Simulation summary

Within HSE06 on r2SCAN geometries, an O atom (bonded to 2 In, 1 Ga and 1 Zn; 2.34 Å from the defect) at an O vacancy (charge +2; the missing O was bonded to 1 In, 1 Ga and 1 Zn; nearest metals Zn at 1.7 Å, In at 2.3 Å, Ga at 2.3 Å, Ga at 3.3 Å and Zn at 3.5 Å) in a-InGaZnO4 at a low density of 4.75 g/cm³ (remark: such values missed their lab check; a learned potential made the glass) is found to have a ¹⁷O quadrupolar coupling constant C_Q of -4.46 MHz.
Within HSE06 on r2SCAN geometries, an O atom (bonded to 2 In and 2 Zn; 3.07 Å from the defect) at an O vacancy holding one H (charge +1; as H on metal; the missing O was bonded to 3 In; nearest metals In at 2.1 Å, In at 2.2 Å, In at 2.9 Å, In at 3.5 Å and Zn at 3.6 Å) in amorphous indium-zinc oxide (1:5 In:Zn) (remark: such values missed their lab check; a learned potential made the glass) is found to have a ¹⁷O quadrupolar coupling constant C_Q of -3.53 MHz.